First-principles data

[MACE-MPA-0 (machine-learned potential)] Zn2MgS3 (Cc, no. 9): energy relative to the Imm2 order = -0.129 meV/atom